At the r2SCAN level, substitutional germanium on the gallium site adjacent to interstitial nitrogen in hexagonal gallium(III) nitride (charge +1, C1 but nearly Cs symmetry, local vibrational mode: the 2nd highest of 4, an asymmetric Ge-N-Ga stretch) shows a KE(defect N)/KE(mode) of 0.80, a modal KE fraction (N neighbor, 1.34 Å from defect N) of 0.05, a kinetic energy fraction of the mode localized on a Ge neighbor at 1.81 Å from the defect N of 0.04 and a polar angle θ of the displacement relative to c (defect N) of 37 degrees.

At the r2SCAN level, substitutional phosphorus on the silicon site adjacent to an interstitial hydrogen atom in 3C-silicon carbide [F-43m] (3C polytype, charge 0, C3v symmetry, local vibrational mode: the 4th highest of 4 found about its light atoms, mostly of atoms other than the defect's H and P, in a phonon gap) (remark: the defect has a further local mode, which wasn't calculated) shows a kinetic energy fraction of the mode localized on a C neighbor at 1.90 Å from the defect P of 0.55, a kinetic energy fraction of the mode localized on the larger contributor of the 2 C neighbors at 1.84 Å from the defect P of 0.03 and a lesser of the fractional contributions to the mode kinetic energy from the 2 C neighbours 1.84 Å away from the P of the defect of 0.02.